First-principles data

HSE06 on r²SCAN geometries gives a Zn atom (bonded to 5 O; 2.76 Å from the defect) at interstitial H (charge -1; as H on metal; nearest metals Zn at 1.7 Å, In at 1.8 Å, Zn at 2.8 Å, In at 2.8 Å and Ga at 2.9 Å) in InGaZnO4 in the amorphous phase (remark: such values missed their lab check; a learned potential made the glass; usually not the lowest form at this charge) a C_Q (e²qQ/h) of ⁶⁷Zn of -12.1 MHz.